DFT results

N12-SX gives a ZrSi₂O₆(001) slab in C2/c (t_film = 10.2 Å) an electron affinity χ of 2.14 eV.